Simulation summary

Crystal & Space group & System & Functional & Remark & Electron effective mass m* [m_e] \\
\hline
PbMgF6 & Fm-3m, No. 225 & - & r²SCAN+rVV10+SOC & - & 0.65 \\
Ba2MgV2O8 & R-3m & - & DFT (r2SCAN) & - & 1.96 \\
Cd6Te5Se & P31m, No. 157 & - & TM & - & 0.09 \\
PtSn2S6 & P-31m, No. 162 & - & DFT (r2SCAN) & - & 0.70 \\
magnesium metasilicate (MgSiO3) & R32, No. 155 & - & r²SCAN+D3(BJ)-ATM & - & 0.40 \\
GeSi6C7 & R3m, No. 160 & - & DFT (PBEsol) & - & 0.41 \\
Cd5PbSe6 & C2/m & - & DFT (r2SCAN) & - & 0.22 \\
CaNaCO3F & P-6m2, No. 187 & - & DFT (PBEsol) & - & 0.67 \\
Ga4SrS7 & C2/c, No. 15 & - & DFT (r2SCAN) & - & 0.33 \\
WMoSe2S2 & P1 & - & r²SCAN+rVV10 & - & 0.67 \\
SnLi2K2Te4 & Fmm2, No. 42 & - & DFT (PBEsol) & - & 0.41 \\
YLi2SbSe4 & P2/m, No. 10 & - & DFT (PBEsol) & doubtful & 0.33 \\
Zn3BeS2Se2 & Cmm2, No. 35 & - & DFT (PBEsol) & - & 0.19 \\
Cd2Zn4Te5Se & Cm, No. 8 & - & GLLB-SC & - & 0.10 \\
K2GeSeTe & P21/m & - & BEEF-vdW & - & 0.37 \\
Rb6Cl2I3Br & C2 & - & rev-vdW-DF2 & - & 0.36 \\
Rb2BiSbO4 & C2 & - & MS0 & - & 1.01 \\
TlRb4Br5 & I4, No. 79 & - & DFT (r2SCAN) & - & 0.63 \\
Al2Cd2CaSe6 & P1, No. 1 & - & WC & - & 0.22 \\
Hg2SbPO4I2 & Pm, No. 6 & - & r²SCAN+D3(BJ) & - & 0.99 \\
Sc6YInO12 & R-3 & - & DFT (r2SCAN) & - & 2.21 \\
Pb2Cs2STe2 & C2/m, No. 12 & - & DFT (r2SCAN) & - & 0.65 \\
rock salt sodium bromide & Fm-3m, No. 225 & -2% [110] uniaxial strain & DFT (r2SCAN) & - & 0.33 \\
CsRbTe & P4/nmm & - & DFT (PBEsol) & - & 0.31 \\
NaCsSe & P-6m2, No. 187 & - & SCAN & - & 0.28 \\
In3AlSbAs3 & Pmm2 & - & HSE12+SOC & - & 0.05 \\
BeK2GeTe4 & I-4, No. 82 & - & DFT (LDA) & - & 2.98 \\
CsKScInCl6 & R3 & - & DFT (LDA) & doubtful & 1.47 \\
RbTaOI2Br2 & C2 & - & HSE06+D3(BJ) & - & 1.01 \\
RuZrTe & F-43m, No. 216 & - & AM05 & doubtful & 0.45 \\
K2CrH5 & P4/mmm & - & HISS & not the ground state; doubtful & 0.81 \\
ordered YSc0.5In0.5N2 & Pmmm, No. 47 & - & r²SCAN+SOC & - & 0.26 \\